crystal & symmetry & theory & remark & magnetic moment [μB per atom] \\
\hline
NbTi & Fd$\bar{3}$m & PBE & - & 0.35 \\
PbLi$_{2}$Na$_{2}$O$_{4}$ & C2/m & r²SCAN & - & 0.00 \\
vanadium dichloride & Pbcm & r²SCAN+U+rVV10 & - & 0.00 \\
Ga$_{2}$Ir$_{3}$Li$_{7}$ & P$\bar{3}$m1 & r²SCAN & - & 0.00 \\
KLi2As & R-3m & r²SCANh & - & 0.00 \\
BiHgBaK & F$\bar{4}$3m & HSE06 & - & 0.00 \\
Co$_{3}$LaSr$_{3}$O$_{9}$ & P$\bar{6}$m2 & r²SCAN+U & - & 0.00 \\
Mn2NiAl & P4mm & r²SCAN+rVV10 & - & 0.00 \\
Mn3Br5 & Pm & r²SCAN+U & - & 0.62 \\
Ti3RhCu & I4mm & r²SCAN & - & 0.00 \\
HgRbAs & P6$_{3}$/mmc & HSEsol & - & 0.00 \\
Ga$_{2}$Th & P6/mmm & r²SCAN & - & 0.00 \\
scheelite ytterbium arsenate & - & r²SCAN & - & 0.00 \\
La$_{3}$Na$_{2}$PS$_{4}$ & R$\bar{3}$m & r²SCAN & - & 0.00 \\
Cu3TaS4 & I-42m & r²SCAN & - & 0.00 \\
Li$_{5}$SbS$_{4}$ & R$\bar{3}$m & r²SCAN & - & 0.00 \\
bismuth fluoride & Pm$\bar{3}$m & r²SCAN & - & 0.00 \\
ordered Ba$_{0.5}$Ca$_{0.5}$ThO$_3$ & No. 26 & r²SCANh & - & 0.00 \\
sulvanite-type Cu3NbTe4 & P-43m & PBE & - & 0.00 \\
IrAsTe & Pmn2$_{1}$ & r²SCAN+D4 & - & 0.00 \\
HgRbCsCl$_{4}$ & Ama2 & r²SCAN+rVV10 & - & 0.00 \\
Tl2Ag2ZrTe4 & C222 & r²SCAN+rVV10 & - & 0.00 \\
Li$_{2}$VPO$_{4}$F$_{2}$ & Pc & r²SCAN+U & the magnetic order is undecided & 0.20 \\
TcTi$_{4}$B$_{2}$As & I4/mcm & r²SCAN & - & 0.00 \\